Calculated properties

When the 24 Zn atoms in amorphous GaZnO_x (Ga/Zn = 2/1) (defect-free, melt-quenched sample 5) is calculated with r²SCAN with semicore states (remark: such values missed their lab check; a learned potential made the glass), the overall mean magnitude of the ⁶⁷Zn NMR quadrupolar coupling C_Q is 24.3 MHz, the magnitude of the ⁶⁷Zn quadrupole coupling constant C_Q averaged over the 20 atoms with 4 O nearest neighbors is 24.4 MHz and the magnitude of the ⁶⁷Zn quadrupole coupling constant C_Q averaged over the 3 atoms with 5 O nearest neighbors is 24.6 MHz.